Computed values

Compound & System & Method & Remark & Static permittivity perpendicular to c (at fixed strain) & Static permittivity along c (at fixed strain) \\
\hline
wurtzite GaN with Mg on 12.5% of the cation sites and Sn on 12.5% of the cation sites & stress-free, one quasi-random Ga36Mg6Sn6N48 cell & r²SCAN+rVV10 & not checked against measurements & 10.07 & 11.36 \\